First-principles data

Q: What does HSE06 on r2SCAN+rVV10 geometries give for polar orthorhombic (Pca21) Hf0.5Zr0.5O2 with Ti on 12.5% of the cation sites ((001) film at 0% biaxial strain, one quasi-random Hf14Zr14Ti4O64 cell, uniform polarization reversal with the polar and spacer layers swapping roles) (remark: not checked against measurements)?
A: The ferroelectric switching barrier is 43.4 meV per formula unit.